Ag1 In1 Se4 Sn1 (space group I-4) / r2SCAN + SOC / SOC-induced split-off energy of the valence band 0.27 eV / VB spin splitting 0.00 meV / conduction-band spin splitting Δc 0.00 meV / conduction band spin splitting parameter αc 0.05 eV Å